Computed values

Crystal & Symmetry & Case & Theory & Result \\
\hline
ScAlN$_2$ & P4/mmm & +3.6% biaxial strain in the (001) plane & PBEsol & average volume per atom 10.4 Å³ per atom \\
VHf$_2$S$_3$Se$_3$ & P3m1 & - & HSE06 & net magnetic moment μ 0.11 Bohr magnetons per atom \\
NaRhTe$_2$ & R$\bar{3}$m & - & PBEsol & average volume per atom 24.9 Å³ per atom \\
AuAlSe$_2$ & R$\bar{3}$m & - & PBEsol & average volume per atom 22.6 Å³ per atom \\